First-principles data

formula & symmetry & case & functional & remark & result \\
\hline
tetragonal Sc$_{2}$ZrTiAg$_{8}$ & I4/mmm & - & PBEsol & - & net magnetic moment μ 0.07 μB/atom \\
orthorhombic LaYFe$_{2}$Ge$_{2}$Si$_{4}$ & Amm2 & - & HSE06 & - & lowest optical-branch frequency at the BZ center (negative for an imaginary mode) 97.90 1/cm \\
tetragonal AgGaSiSe$_{4}$ & I$\bar{4}$ & - & LDA & - & V/N 22.9 A^3/atom \\
monoclinic InAlSSe & Pm & - & rVV10 & - & B$_{0}$ 31 GPa \\
Eu2Rh4AsP3 & Amm2 & - & optB86b-vdW+U & - & net magnetic moment μ 1.40 μB/atom \\
orthorhombic CuAgO & Cmcm & - & HSE06 & - & theoretical band gap 1.85 eV \\
tetragonal La$_{3}$Zn$_{2}$Ga & P4/mmm & -1.5% biaxial strain in the (100) plane & BLYP & - & V/N 28.0 A^3/atom \\
trigonal Ba$_{3}$Au$_{2}$Zn$_{2}$As$_{4}$ & P$\bar{3}$m1 & +3% uniaxial strain along [1-100] & r2SCAN & without LO-TO splitting & highest-frequency Γ mode without LO–TO splitting 204 1/cm \\